First-principles data

[r²SCAN] Pd2Eu3P4 (C2/m): DOS at the Fermi level = 0.72 per eV per atom
[r²SCAN] Co2Zr2Hf (P4/mbm): interband ε2 at 3 eV = 15, interband ε2 at 5 eV = 9.5
[r²SCAN] SrZn3 (Cmcm): volume-specific absorption cross-section σ_abs/V of a small sphere in H₂O (400–700 nm) = 19 μm²/μm³, volume-specific absorption cross-section σ_abs/V of a small sphere in H₂O (700–1350 nm) = 5.8 μm²/μm³
[r²SCAN] GaIr2Mg4Si (P-6m2): L* value = 77, CIELAB a* = -2, b* = 3, CIELAB chroma = 3
[r²SCAN] Ag2CuPt (P4mm): PDOS(EF) of platinum 5d orbitals per eV per atom of Pt = 0.41, PDOS(EF) of copper 3d orbitals per eV per atom of Cu = 0.15, PDOS(EF) of silver 4d orbitals per eV per atom of Ag = 0.045
[r²SCAN] Ba2Mg6AgAl (R-3m): interband ε2 at 3 eV = 7.4, interband ε2 at 5 eV = 2.0
[r2SCAN+rVV10] NaMgSbSe3 (P21/m): average volume per atom = 24 Å³/atom
[r²SCAN] CdLiNa2F6 (P21/c): average Bader volume per Na atom = 8.2 Å³, average Bader volume per Li atom = 3.0 Å³, average Bader volume per Cd atom = 12.7 Å³, average Bader volume per F atom = 14.9 Å³